free-standing (001) slab of tetragonal (P42/nmc) HfO2 with 8 cation layers, Miller indices referred to a 3.6 × 3.6 × 5.2 Å cell, clean surface
functional: one-shot HSE06 on r2SCAN+rVV10 orbitals and geometries
remark: not checked against measurements; the k-mesh can miss a band edge
IP (average of both sides): 8.46 eV
mean electron affinity of the two faces: 2.98 eV
theoretical energy band gap (counting any surface states): 5.48 eV